First-principles data

formula, space group, system, method, remark, result
anatase TiO2, I41/amd, Si on O's site, HSE06, this charge state isn't settled, "nearest-neighbour Si–O distance, charge state +6 1.68 angstrom; Si displacement from the ideal lattice site, charge state +6 1.85 angstrom"
cubic Y2O3, Ia-3, Si on O's site, DD-RSH-CAM, this charge state isn't settled, "nearest-neighbour Si–O distance, charge state +3 1.65 angstrom; Si displacement from the ideal lattice site, charge state +3 2.44 angstrom; nearest-neighbour Si–O distance, charge state 0 1.78 angstrom; Si displacement from the ideal lattice site, charge state 0 1.50 angstrom; nearest-neighbour Si–Y distance, charge state -2 2.54 angstrom; Si displacement from the ideal lattice site, charge state -2 0.86 angstrom"
rhombohedral ordered PbZr0.5Ti0.5O3, R3m, "Si substitutional on Pb (Si_Pb), lattice site of multiplicity 3 and Wyckoff letter a, bonded to 9 O, bond lengths averaging 2.77 Å", HSE06, -, "nearest-neighbour Si–O distance, charge state +2 1.61 angstrom; Si displacement from the ideal lattice site, charge state +2 1.13 angstrom; nearest-neighbour Si–O distance, charge state 0 1.77 angstrom; Si displacement from the ideal lattice site, charge state 0 0.71 angstrom"
monoclinic HfO2, P21/c, "Si on O's site, on the 4e site with 3 Hf + 1 O neighbours at a mean 2.19 Å", r2SCAN, -, "nearest-neighbour Si–O distance, charge state +6 1.67 angstrom; Si displacement from the ideal lattice site, charge state +6 1.87 angstrom; nearest-neighbour Si–O distance, charge state +4 1.67 angstrom; Si displacement from the ideal lattice site, charge state +4 1.36 angstrom; nearest-neighbour Si–O distance, charge state +2 1.73 angstrom; Si displacement from the ideal lattice site, charge state +2 1.34 angstrom"